VNb2CN2 (space group Amm2) (cell parameters taken from TaNb2CN2) was studied in DFT (PBEsol), where its electron-phonon coupling constant λ equals 0.332 and its mean free path le of conduction electrons at 300 K equals 4.422 nm.